Calculated properties

vdW-DF2 run on Ag₂Al₅Cu₂Ni (space group Cm) finished: calculated band gap = 0.00 eV
r²SCAN run on wakefieldite (O₄VY), +2% biaxial strain in the (100) plane finished: hole conductivity effective mass (directional harmonic mean) = 4.210 m_e, energy difference ΔE with respect to the unstrained lattice = 9.920 meV per atom, direction-averaged in-plane stress σ_ip (positive for tension) = 5.979 GPa
HSE06 run on Ba₂O₈Si₃ (space group P2₁), +0.75% biaxial strain in the (001) plane finished: calculated band gap = 6.25 eV
r²SCAN run on TiAl3-type Pd₃Ta finished: elastic modulus C13 = 178.0 GPa, elastic modulus C33 = 333.8 GPa, elastic modulus C44 = 120.2 GPa, ν_H = 0.323, isotropic aggregate V_P = 5.089 km s⁻¹, transverse sound velocity v_t of the polycrystalline aggregate = 2.603 km s⁻¹
HSE06 run on FeO₃Tl (space group R-3) finished: net spin moment = 0.01 μB/atom
r²SCAN+D3(BJ) run on S (space group P3221), at 0.5 GPa finished: hole conductivity effective mass (directional harmonic mean) = 1.383 m_e
PBEsol run on MnMo₇ (space group P4/mmm), -0.8% biaxial strain in the (100) plane finished: atomic volume = 14.7 Å3/atom
HSEsol run on NiSn₅U (space group P4/mmm) finished: calculated band gap = 0.00 eV